Calculated properties

| crystal | case | method | remark | result |
|---|---|---|---|---|
| adsorbate-free In2O3(111) in the bixbyite structure | F atom (bonded to 2 In of the surface) of reacted SiF4 (split into F3Si (on O) and F (on In)), adsorption density 0.56 nm⁻² | r2SCAN ΔSCF on r2SCAN+rVV10 geometries | not checked against measurements; other products may be lower | F 1s binding energy shift relative to F bonded to Si in gas-phase SiF4 -5.88 eV; initial-state component of the F 1s binding energy shift with respect to F bound to Si in gaseous SiF4 -2.77 eV; core-hole screening part of the F 1s CLS relative to F bonded to Si in an isolated SiF4 molecule -3.11 eV |
| gas-phase protolysis MoCp2Cl2 + CH3OH → Mo(CH3O)CpCl2 + CpH | - | ωB97M-V//ωB97X-D3(BJ) | - | κ_Eckart at 100 °C for the highest TS on the triplet path 2.8; κ_Eckart at 200 °C for the highest TS on the triplet path 1.9; κ_Eckart at 300 °C for the highest TS on the triplet path 1.5; κ_Eckart at 400 °C for the highest TS on the triplet path 1.4 |
| an extra O atom in amorphous TiB2 | in one cell, at the highest saddle of the easiest endless path, with nearby atoms B 1.36, Ti 1.90, Ti 2.04, Ti 2.40 Å away, without zero-point energy | PBEsol on rescaled r2SCAN geometries | not checked against measurements; for H in metallic glasses such barriers are mostly above the measured ones; a learned potential made the glass | activation energy for permeation per atom relative to triplet O2 gas -0.72 eV; Ea,diff 2.72 eV |
| near-interface N dangling bond back-bonded to two Si for Si2N2O on Si(001) | 3.2 Å into the amorphous Si2N2O from interface 2, total charge 0, reaction: N• + H2 → N-H + H | r2SCAN meta-GGA | one path at one site in one model; only one step of a longer route, starting from an intermediate; only H's modes are counted; not checked against measurements | ZPE(TS) − ZPE(initial state), H isotope -0.106 eV; zero-point energy contribution to the forward reaction barrier for deuterium -0.075 eV; zero-point contribution to the barrier of the back reaction with hydrogen -0.049 eV; ΔZPE of the reverse barrier with deuterium -0.035 eV; change in reaction energy due to zero-point energy, for hydrogen -0.057 eV; ΔE_ZPE (reaction, D) -0.040 eV |
| monoclinic zirconium oxide | point defect Nb_Zr, net magnetization 1 μB (q = 0), 2 μB (q = -1) | r2SCAN meta-GGA | such values missed their lab check | energy released on relaxing charge state 0 from the equilibrium geometry of charge state -1 to its own 0.74 eV; Huang–Rhys factor in charge state 0, starting from the geometry of charge state -1 12; effective vibrational quantum ħΩ at charge 0 along the generalized coordinate Q between charge states 0 and -1 52 meV; effective vibrational quantum ħΩ at charge -1 along the generalized coordinate Q between charge states 0 and -1 48 meV |
| hydroxylated α-Al2O3 substrate, (0001) face, bridging OH site density 15.3 nm⁻² | reaction O-AlMe2* + N2O → O-AlMe(OMe)* + N2 (oxidant's insertion; following O-H* + AlMe3 → O-AlMe2* + CH4; the grafted Al is bonded to one O and one OH of the surface), surface cell area 1.37 nm² | transition-state theory on ωB97M-V//r2SCAN+rVV10 | not checked against measurements | decadic logarithm of the rate per available site in 1/s, from the gas phase over the barrier, at 1 Torr and 100 °C -18.6; decadic logarithm of the rate per available site in 1/s, from the gas phase over the barrier, at 1 Torr and 200 °C -14.1; decadic logarithm of the rate per available site in 1/s, from the gas phase over the barrier, at 1 Torr and 300 °C -11.2; decadic logarithm of the rate per available site in 1/s, from the gas phase over the barrier, at 1 Torr and 400 °C -9.1; log10(k/s⁻¹) from the adsorbed state at 100 °C -13.7; log10(k/s⁻¹) from the adsorbed state at 200 °C -8.3 |
| quartz-type germanium oxide | point defect Y_Ge, charge +1, spin 1, about C1 symmetry, nucleus: O with 2 Ge at 1.75 to 1.76 Å, 5.36 Å from the atom with the most spin | HSE06 hybrid DFT | a lower, rearranged state exists; the ground state is unsure | ¹⁷O A-tensor eigenvalue of smallest magnitude -5.43 MHz; ¹⁷O HFC principal value Aii (second largest in magnitude) -5.47 MHz; oxygen-17 hyperfine interaction tensor eigenvalue farthest from zero -12.4 MHz; core-polarization contribution to the ¹⁷O isotropic hyperfine coupling constant 1.68 MHz |
| bare Pt(111) | ordered monolayer of the sulfonic acid C4H10O3S (R-SO3H → RSO3* + ½ H2, R = butyl) | BEEF-vdW on rev-vdW-DF2 geometries | this kind of calculation missed its lab check; at one density or more, includes a rearrangement of the surface | grafting density giving the lowest per-molecule energy (of 3.75, 4.28 and 5) 4.28 molecules/nm² |
| Mg at the Σ7(111) twist GB in fcc Cu | solute concentration at the boundary of 1 atom/1.16 nm² | r2SCAN meta-GGA | this method missed its lab check | E_seg at the most favorable segregation site, relative to a substitutional site in bulk Cu (negative if bound) -0.21 eV |
| O vacancy with 2 N in place of 2 O beside it near the interface of orthorhombic Hf0.5Zr0.5O2(100) on amorphous SiO2 | located 0.3 Å inside the orthorhombic Hf0.5Zr0.5O2 layer from interface 1 | HSE06 hybrid DFT | one site in one model; the defect moves or rebonds away from this site | net spin moment, q = 0 0.00 μ_B |
| elemental silicon-I | Au_Si-Sb_Si, charge 0, spin 1, about C3v symmetry, nucleus: Si with 4 Si at 2.35 to 2.37 Å, 3.83 Å from the atom with the most spin, mean of 6 alike | HSE06 hybrid DFT | the ground state is unsure; the isotropic part lacks core polarization | Fermi-contact hyperfine coupling a for silicon-29 -7.35 MHz; anisotropic ²⁹Si hyperfine constant b (A∥ = a + 2b) -2.05 MHz |
| amorphous In-Ga-Zn oxide (In:Ga:Zn = 5:1:6) | In atom (bonded to 5 O at 2.08 to 2.34 Å), defect-free, quenched sample 7 | r2SCAN meta-GGA | such values missed their lab check, which had only other elements; a learned potential made the glass | indium-115 quadrupolar coupling C_Q 246 MHz; EFG asymmetry parameter η 0.58 |